Simulation summary

With SCAN+rVV10, we obtain for In2TeSe in Fmmm (-0.75% biaxial strain in the (010) plane) a ΔE vs. the undeformed cell of 0.682 meV atom⁻¹ and a mean in-plane normal stress in the tension-positive convention of -0.470 GPa.

With DFT (PBEsol), we obtain for Sn3Sb4 in P-43m (at 2 GPa) a mean density of states in a window of roughly ±0.2 eV centred on EF of 0.192 states/eV per atom.

With r2SCAN meta-GGA, we obtain for monoclinic In4Pd6SnPb intermetallic in C2/m, #12 a unit cell dimension a of 14.00 Å, a unit cell dimension b of 4.647 Å, a lattice constant c of 8.176 Å, a density ρ of 10.85 g/cm^3, a mean nearest-neighbor separation of 2.793 Å and a conventional unit cell angle β of 125.0 °.

With HISS, we obtain for monoclinic PdCo3SiGe3 in Cm, #8 (biaxial ε∥ = -2.4%, (100) plane) a computed bandgap energy of 0.00 eV.

With DFT-LDA, we obtain for L12 PtNi3 in Pm-3m a mean density of states in a window of roughly ±0.2 eV centred on EF of 1.657 states/eV per atom, an average vF of 2.546 10⁵ m/s, a spin polarisation of the electronic states near the Fermi level of -56.01 % and a highest spin moment of any atom of 0.632 Bohr magnetons.

Calculations on trigonal Hf2VS2Se4 in P-3m1, #164 (under uniaxial strain of -0.8% in the [0001] direction) with r2SCAN+rVV10 yield a net magnetic moment μ of 0.12 μB/atom.

With PBEsol+DMFT, we obtain for tetragonal Pt4NiCd intermetallic in P4/mmm, #123 a largest screened d-shell local moment in the paramagnetic phase of 0.392 Bohr magnetons, a largest instantaneous d-electron local moment of 1.068 Bohr magnetons and an effective mass enhancement of 1.360.

Calculations on cubic PdSi2 (palladium silicide) in Fm-3m, #225 with OFR2 yield a mean density of states in a window of roughly ±0.2 eV centred on EF of 0.300 states/eV per atom, an average vF of 7.930 10⁵ m/s and a ΔE (vs. C2/m phase) of -15.36 meV atom⁻¹.

Calculations on rhombohedral V4WC4P in R-3m, #166 with r2SCAN+rVV10 yield a mean density of states in a window of roughly ±0.2 eV centred on EF of 0.697 states/eV per atom.

With BLYP+D3, we obtain for tetragonal In4PAs2Sb in I-4, #82 a computed bandgap energy of 0.00 eV.

Calculations on orthorhombic Mn3CP in Cmcm, #63 with SevenNet-l3i5 (machine-learned potential) (remark: doubtful: it relaxed to a cell whose proportions differ from the given one's by over 8%) yield an atomic volume of 10.2 Å3/atom.

With TASK, we obtain for trigonal Ti6Al2O (titanium aluminum oxide) in P-3m1, #164 (under an applied pressure of 3 GPa) a reflectance at 589 nm of 53.38 %, a real refractive index (589 nm) of 3.290, an Im(ñ) at 589 nm of 3.135, a real refractive index (193 nm) of 1.458 and an Im(ñ) at 193 nm of 1.881.